Simulation summary

| formula | symmetry | method | calculated direct gap E$_g$,dir [eV] |
|---|---|---|---|
| ScAgSe$_2$ | P3m1, no. 156 | rSCAN | 1.773 |